First-principles data

rhombohedral MgBeZn2S4 (magnesium beryllium zinc sulfide) in R3m, uniaxial strain ε = +1.2% along [1-100] / PET-MAD-S 1.6 (machine-learned potential) / mean atomic volume: 19.1 A^3/atom